Mo3Os contact to diamond(110) by r2SCAN => interfacial energy 4.00 J/m2
cubic cadmium selenide (110) covered by hexagonal molybdenum ditelluride (0001) by r2SCAN+rVV10 with HSE06 band edges => valence-band edge of MoTe2 above that of CdSe 0.87 eV, conduction-band edge of MoTe2 above that of CdSe 0.69 eV